We ran r²SCAN on Mg₃IrO₆ (space group R-3) and found that its heat of formation is -2.07 eV per atom.
We ran r²SCAN+rVV10 on the (11-20) face of CClF₃ (space group R3m) and found that its valence band maximum below the vacuum level is 8.84 eV.
When RbZnBrCl2 (space group Pnma) is calculated with r²SCAN, the mean atomic volume is 30.4 Å³/atom.
When NaCl-type MgPo is calculated with r²SCAN, the heat of formation is -0.71 eV per atom.